LaNiC2 (Amm2); PBE with spin-orbit coupling; mean spin splitting at the Fermi level in PBE: 57 meV
ordered ZrTe2.5S0.5 (Pm); PBE with spin-orbit coupling; mean spin splitting at the Fermi level in PBE: 70 meV
PbInNbS2 (R3m); PBE with spin-orbit coupling; mean spin splitting at the Fermi level in PBE: 183 meV